{"formula": "a-InGaZnO4 (cooling rate 270 K/ps)", "case": "In atom (bonded to 5 O at 2.07 to 2.26 Å), defect-free, melt-quenched sample 2", "xc": "r²SCAN", "remark": "such values missed their lab check, which had only other elements; a learned potential made the glass", "indium-115 quadrupolar coupling C_Q [MHz]": 131, "quadrupolar asymmetry parameter ηQ": 0.56}